- Ra₂TeF₂ (I4/mmm): PBEsol min. optical phonon freq. at Γ (imag. as negative) 60.26 cm^-1
- Fe4Co3, (001) film, about 10 Å thick ({100} on the underlying cubic axes), with Ru for the outermost Fe: WC N(E) within ~0.2 eV of E_F 1.427 states/eV per atom, spin polarisation in the vicinity of the Fermi level -18.82 %, largest local spin magnetic moment μ_spin 2.741 μ_B